Simulation summary

compound; system; theory; remark; result
Ca-Hf co-doped wurtzite Al0.67Sc0.33N with 2.08% Ca and 2.08% Hf on the cation sites; zero external stress, random alloy modelled by one Al30Sc16HfCaN48 SQS, no domain walls; LDA; the same calculation in r2SCAN+rVV10 missed its lab check; "d33 38.9 pm/V; d31 -13.7 pm/V; d15 -2.6 pm/V; d33,f of a substrate-clamped film along the c axis 16.81 pm/V"
polar orthorhombic (Pca21) Hf0.25Zr0.75O2 with Gd on 12.5% of the cation sites and compensating vacancies on 3.12% of the O sites; stress-free, one quasi-random Zr21Hf7Gd4O62 cell, single domain, axis 1 the long one and 3 along the polarization as counted from fluorite; PBEsol; "not checked against measurements; the polar phase is strongly distorted; a more distorted form of the stress-free polar phase is lower; uncertain, as one strain is very soft; linear only in small strains; functionals disagree widely"; d33 -0.5 pm/V
polar Pca2₁ phase of ZrO2 with 18.8 cat.% Lu and compensating vacancies on 4.69% of O sites; unstressed, one Zr26Lu6O61 special quasi-random structure, single-domain, long axis labelled 1, positive 3 along the polarization relative to the fluorite parent phase; r2SCAN; "not checked against measurements; the polar phase is strongly distorted; functionals disagree widely"; "d33 1.5 pm/V; d33,f of a substrate-clamped film along the c axis 0.79 pm/V"
polar orthorhombic (Pca21) HfO2 with Zr on 50% of the cation sites, with the dopants filling adjacent cation planes in turn, normal to the polar phase's a axis; stress-free, Hf16Zr16O64 cell, single domain, axis 1 the long one and 3 along the polarization as counted from fluorite; LDA; not checked against measurements; "d33 -3.0 pm/V; d31 -1.0 pm/V; d32 -2.3 pm/V; d15 -1.8 pm/V; d24 8.0 pm/V; d33,f of a substrate-clamped film along the c axis -4.20 pm/V"
Al0.75Sc0.25N (wurtzite), Si content 18.8% of cation sites, compensating cation vacancies 6.25% of cation sites; zero external stress, random alloy modelled by one Al24Sc12Si9N48 SQS, no domain walls; r2SCAN; the same calculation in r2SCAN+rVV10 missed its lab check; "d33 19.7 pm/V; d31 -6.3 pm/V; d15 -1.7 pm/V; d33,f of a substrate-clamped film along the c axis 12.91 pm/V"
orthorhombic Pca2_1 HfO2 with La and Ge on 12.5% and 6.25% of the cation sites and compensating V_O on 3.12% of the O sites; unstressed, one Hf26La4Ge2O62 special quasi-random structure, single-domain, long axis labelled 1, positive 3 along the polarization relative to the fluorite parent phase; PBEsol; "not checked against measurements; the polar phase is strongly distorted; uncertain, as one strain is very soft"; "d33 -2.1 pm/V; d31 -6.4 pm/V; d32 2.4 pm/V; d15 -14.2 pm/V; d24 9.3 pm/V"
Al0.67Sc0.33N (wurtzite), Ge content 12.5% of cation sites, compensating cation vacancies 4.17% of cation sites; zero external stress, random alloy modelled by one Al24Sc16Ge6N48 SQS, no domain walls; HSE06; the same calculation in r2SCAN+rVV10 missed its lab check; "d33 16.7 pm/V; d31 -5.5 pm/V; d15 -2.6 pm/V; d33,f of a substrate-clamped film along the c axis 10.90 pm/V"
Se-doped wurtzite Zn0.67Mg0.33O (8.33% anion substitution); zero external stress, random alloy modelled by one Zn32Mg16O44Se4 SQS, no domain walls; LDA; the same calculation in r2SCAN+rVV10 missed its lab check; "d33 14.1 pm/V; d31 -6.6 pm/V; d15 -11.9 pm/V; d33,f of a substrate-clamped film along the c axis 7.20 pm/V"
Li-P co-doped wurtzite GaN with 12.5% Li and 12.5% P on the cation sites; zero external stress, random alloy modelled by one Ga36Li6P6N48 SQS, no domain walls; HSE06; the same calculation in r2SCAN+rVV10 missed its lab check; "d33 1.6 pm/V; d31 -1.1 pm/V; d15 -2.7 pm/V; d33,f of a substrate-clamped film along the c axis 0.97 pm/V"
polar Pca2₁ phase of Hf0.5Zr0.5O2 with 6.25 cat.% Ba and compensating vacancies on 3.12% of O sites; unstressed, one Hf15Zr15Ba2O62 special quasi-random structure, single-domain, long axis labelled 1, positive 3 along the polarization relative to the fluorite parent phase; r²SCAN+rVV10; not checked against measurements; "d33 -2.8 pm/V; d31 -1.9 pm/V; d32 -4.6 pm/V; d15 -3.8 pm/V; d24 5.6 pm/V; d33,f of a substrate-clamped film along the c axis -4.81 pm/V"
Ca-Ti co-doped wurtzite AlN with 12.5% Ca and 12.5% Ti on the cation sites; zero external stress, random alloy modelled by one Al36Ca6Ti6N48 SQS, no domain walls; PBEsol; the same calculation in r2SCAN+rVV10 missed its lab check; "d33 11.5 pm/V; d31 -4.4 pm/V; d15 -3.5 pm/V; d33,f of a substrate-clamped film along the c axis 7.35 pm/V"
wurtzite Ga0.75Sc0.25N doped with 4.17% In on the cation sites; zero external stress, random alloy modelled by one Ga34Sc12In2N48 SQS, no domain walls; r2SCAN; the same calculation in r2SCAN+rVV10 missed its lab check; "d33 8.5 pm/V; d31 -3.4 pm/V; d15 -3.3 pm/V; d33,f of a substrate-clamped film along the c axis 5.43 pm/V"
wurtzite Al0.75Sc0.25N with Ca on 8.33% of the cation sites and Zr on 8.33% of the cation sites; stress-free, one quasi-random Al28Sc12Zr4Ca4N48 cell, single domain; LDA; the same calculation in r2SCAN+rVV10 missed its lab check; "d33 46.7 pm/V; d31 -17.0 pm/V; d15 -3.0 pm/V; d33,f of a substrate-clamped film along the c axis 18.51 pm/V"
polar orthorhombic (Pca21) HfO2 with Mn on 6.25% of the cation sites and compensating vacancies on 3.12% of the O sites; stress-free, one quasi-random Hf30Mn2O62 cell, single domain, axis 1 the long one and 3 along the polarization as counted from fluorite; PBEsol; not checked against measurements; "d33 -1.6 pm/V; d31 -2.6 pm/V; d32 -2.3 pm/V; d15 -2.6 pm/V; d24 7.2 pm/V; d33,f of a substrate-clamped film along the c axis -3.11 pm/V"
orthorhombic Pca2_1 ZrO2 with Y and Ce on 12.5% and 6.25% of the cation sites and compensating V_O on 3.12% of the O sites; unstressed, one Zr26Y4Ce2O62 special quasi-random structure, single-domain, long axis labelled 1, positive 3 along the polarization relative to the fluorite parent phase; r²SCAN+rVV10; "not checked against measurements; the polar phase is strongly distorted"; "d33 -0.8 pm/V; d31 3.1 pm/V; d32 -2.3 pm/V; d15 1.4 pm/V; d24 15.3 pm/V; d33,f of a substrate-clamped film along the c axis -0.81 pm/V"
Zn-Hf co-doped wurtzite GaN with 8.33% Zn and 8.33% Hf on the cation sites; zero external stress, random alloy modelled by one Ga40Zn4Hf4N48 SQS, no domain walls; HSE06; the same calculation in r2SCAN+rVV10 missed its lab check; "d33 5.0 pm/V; d31 -2.2 pm/V; d15 -3.0 pm/V; d33,f of a substrate-clamped film along the c axis 3.57 pm/V"
polar Pca2₁ phase of HfO2 with 18.8 cat.% La and compensating vacancies on 4.69% of O sites; unstressed, one Hf26La6O61 special quasi-random structure, single-domain, long axis labelled 1, positive 3 along the polarization relative to the fluorite parent phase; r²SCAN+rVV10; "not checked against measurements; the polar phase is strongly distorted"; "d33 -1.6 pm/V; d31 -2.3 pm/V; d32 -0.6 pm/V; d15 1.7 pm/V; d24 4.9 pm/V; d33,f of a substrate-clamped film along the c axis -2.57 pm/V"
wurtzite Al0.67Sc0.33N doped with 8.33% Y on the cation sites; zero external stress, random alloy modelled by one Al28Sc16Y4N48 SQS, no domain walls; LDA; the same calculation in r2SCAN+rVV10 missed its lab check; "d33 40.2 pm/V; d31 -14.9 pm/V; d15 -3.0 pm/V; d33,f of a substrate-clamped film along the c axis 16.65 pm/V"
wurtzite GaN with Mg on 16.7% of the cation sites and Hf on 16.7% of the cation sites; stress-free, one quasi-random Ga32Mg8Hf8N48 cell, single domain; LDA; the same calculation in r2SCAN+rVV10 missed its lab check; "d33 10.8 pm/V; d31 -4.2 pm/V; d15 -3.9 pm/V; d33,f of a substrate-clamped film along the c axis 6.86 pm/V"
Al-doped polar orthorhombic (Pca2_1) HfO2 with Al on 6.25% of cation sites, compensating vacancies on 1.56% and uncompensated vacancies on 1.56% of the O sites; unstressed, one Hf30Al2O62 special quasi-random structure, single-domain, long axis labelled 1, positive 3 along the polarization relative to the fluorite parent phase; LDA; not checked against measurements; "d33 -2.2 pm/V; d31 -1.5 pm/V; d32 -1.6 pm/V; d15 -2.2 pm/V; d24 10.6 pm/V; d33,f of a substrate-clamped film along the c axis -3.19 pm/V"
polar orthorhombic (Pca21) HfO2 with Te on 3.12% of the cation sites; unstressed, one Hf31TeO64 special quasi-random structure, single-domain, long axis labelled 1, positive 3 along the polarization relative to the fluorite parent phase; HSE06; not checked against measurements; "d33 -1.3 pm/V; d31 -4.1 pm/V; d32 -1.3 pm/V; d15 -3.3 pm/V; d24 5.4 pm/V; d33,f of a substrate-clamped film along the c axis -2.80 pm/V"
polar orthorhombic (Pca21) Hf0.5Zr0.5O2 with Sc on 6.25% of the cation sites, compensating vacancies on 1.56% of the O sites and uncompensated vacancies on 1.56% of the O sites; stress-free, one quasi-random Hf15Zr15Sc2O62 cell, single domain, axis 1 the long one and 3 along the polarization as counted from fluorite; PBEsol; not checked against measurements; "d33 -2.6 pm/V; d31 -1.9 pm/V; d32 -2.4 pm/V; d15 -2.6 pm/V; d24 8.1 pm/V; d33,f of a substrate-clamped film along the c axis -3.99 pm/V"
wurtzite GaN with Zn on 12.5% of the cation sites and Si on 12.5% of the cation sites; stress-free, one quasi-random Ga36Zn6Si6N48 cell, single domain; r2SCAN; the same calculation in r2SCAN+rVV10 missed its lab check; "d33 2.4 pm/V; d31 -1.3 pm/V; d15 -2.9 pm/V; d33,f of a substrate-clamped film along the c axis 1.71 pm/V"
wurtzite AlN doped with 8.33% In on the cation sites; zero external stress, random alloy modelled by one Al44In4N48 SQS, no domain walls; r²SCAN+rVV10; this method missed its lab check; "d33 5.1 pm/V; d31 -2.2 pm/V; d15 -3.0 pm/V; d33,f of a substrate-clamped film along the c axis 3.87 pm/V"